CdCN<sub>2</sub> [R-3m, #166]; LDA (remark: doubtful: it includes the strain energy of another functional's geometry); formation energy: -0.16 eV/atom
Al<sub>2</sub>Pd<sub>5</sub>Yb [I4/mmm, #139]; PBEsol (remark: doubtful); density of states within about 0.2 eV of the Fermi level: 2.815 states/eV per atom
Fe<sub>2</sub>MnB<sub>4</sub> [Immm, #71]; PBEsol; lattice constant a: 2.868 Å; lattice constant b: 2.933 Å; lattice constant c: 12.58 Å; density: 6.584 g/cm³; mean distance to the nearest neighbour: 1.897 Å
Ti<sub>3</sub>B<sub>2</sub>O [C2/c, #15]; HSE06 (remark: doubtful: it includes the strain energy of another functional's geometry); formation energy: -1.34 eV/atom
Al<sub>3</sub>Sc<sub>9</sub>O<sub>2</sub> [P-3m1, #164]; r2SCAN; density of states within about 0.4 eV of the Fermi level: 0.830 states/eV per atom
AlGa<sub>4</sub>N<sub>2</sub>As<sub>3</sub> [R3m, #160], -1% biaxial strain in the (0001) plane; r2SCAN; density of states within about 0.2 eV of the Fermi level: 0.065 states/eV per atom; energy relative to the unstrained cell: 2.306 meV/atom; mean in-plane stress, positive in tension: -2.048 GPa
Pt<sub>3</sub>Ti<sub>2</sub> [Immm, #71]; r2SCAN; density of states within about 0.2 eV of the Fermi level: 0.803 states/eV per atom
Au4SnGeSb2 [Imma], Imma order with 62% unlike pairs; r2SCAN; volume: 22.2 Å³/atom
AuCu5 [Pmmn], -0.75% uniaxial strain along [001]; r2SCAN; volume: 12.5 Å³/atom
Cu<sub>7</sub>LuO<sub>12</sub> [Im-3, #204]; MACE-MPA-0 (machine-learned potential); lowest optical phonon at the zone centre (negative if imaginary): 62.35 cm⁻¹
LaPd4Zn [P-6m2]; PBEsol; formation energy: -0.63 eV/atom
HgCdBeTe<sub>3</sub> [Cm, #8]; PET-MAD-S 1.6 (machine-learned potential) (remark: without LO-TO splitting); highest zone-center phonon frequency: 426 cm-1